DFT results

With r2SCAN+rVV10, we obtain for the (110) surface of tetragonal intermetallic In$_8$Bi [I4/mmm] an E$_{surf}$ of 0.49 J/m2.